DFT results

Q: What does r2SCAN with HSE06's edges give for MgZrO3 [R-3, no. 148] (partner: Ru(0001), face: (0 1 5))?
A: The Schottky barrier for electrons against Ru(0001) by r2SCAN with HSE06's edges is 2.56 eV and the Schottky barrier for holes against Ru(0001) by r2SCAN with HSE06's edges is 3.67 eV.

Task: estimate the r2SCAN with HSE06's edges result for MgZr4O9 [C2/m, no. 12].
Answer: Schottky barrier for electrons against Ru(0001) by r2SCAN with HSE06's edges 1.86 eV and Schottky barrier for holes against Ru(0001) by r2SCAN with HSE06's edges 3.45 eV